A Ni-on-Ti substitution in anatase (TiO2) (charge +1, spin 1/2, about Cs symmetry, nucleus: Ti with 6 O at 1.93 to 1.98 Å, 5.55 Å from the atom with the most spin) was studied in DD-PBE0 on HSE06 geometries (remark: hardly checked against measurements for such a metal; a lower, rearranged state exists), where its A_iso(⁴⁷Ti) equals 0.53 MHz and its axial component of the ⁴⁷Ti hyperfine tensor, (A∥ − a_iso)/2 equals 0.11 MHz.